First-principles data

Q: What does r2SCAN+rVV10 with HSE06 band edges give for O incorporated on the I sublattice in α-ZrI₂ in P2₁/m (at (0.95, 0.25, 0.65), Wyckoff 2e, for the growth condition that minimizes the defect's E_f) (remark: further charges may be stable)?
A: The formation energy (charge +1, Fermi level at VBM) is 0.84 eV and the formation energy (charge 0, Fermi level at VBM) is 1.34 eV.